Calculated properties

GGA-PBEsol predicts that polar orthorhombic (Pca21) HfO2 with Y on 3.12% of the cation sites, Gd on 3.12% of the cation sites and compensating vacancies on 1.56% of the O sites (stress-free, one quasi-random Hf30YGdO63 cell, uniform polarization reversal with the polar and spacer layers swapping roles) (remark: not checked against measurements) has an energy of the switched state relative to the initial state, with the dopant sites unchanged of 16.7 meV per formula unit and a spontaneous polarization P$_s$ (half the switched charge along c) of 49.0 μC cm⁻².

r2SCAN+rVV10 predicts that polar orthorhombic (Pca21) HfO$_2$ with Fe on 12.5% of the cation sites and compensating vacancies on 3.12% of the O sites (zero external stress, one special quasi-random Hf$_{28}$Fe$_4$O$_{62}$ cell, domain-wall-free switching with interchange of the spacer and polar layers) (remark: not checked against measurements; an electronic state is unsure) has an energy of the switched state relative to the initial state, with the dopant sites unchanged of 47.3 meV per formula unit and a spontaneous polarization P$_s$ (half the switched charge along c) of 45.5 μC cm⁻².

LDA predicts that polar orthorhombic (space group No. 29) Hf$_{0.5}$Zr$_{0.5}$O$_2$ co-substituted with La (3.12% of cation sites) and Ga (3.12% of cation sites) plus compensating O-site vacancies (1.56% of O sites) (zero external stress, one special quasi-random Hf$_{15}$Zr$_{15}$LaGaO$_{63}$ cell, domain-wall-free switching with interchange of the spacer and polar layers) (remark: not checked against measurements) has an energy of the switched state relative to the initial state, with the dopant sites unchanged of 20.3 meV per formula unit and a spontaneous polarization P$_s$ (half the switched charge along c) of 50.4 μC cm⁻².

r2SCAN+rVV10 predicts that the polar Pca2₁ phase of Hf$_{0.5}$Zr$_{0.5}$O$_2$ with 3.12 cat.% Ta and N on 1.56% of anion sites (zero external stress, one special quasi-random Zr$_{16}$Hf$_{15}$TaO$_{63}$N cell, domain-wall-free switching with interchange of the spacer and polar layers) (remark: not checked against measurements) has an energy of the switched state relative to the initial state, with the dopant sites unchanged of 6.1 meV per formula unit and a spontaneous polarization P$_s$ (half the switched charge along c) of 54.0 μC cm⁻².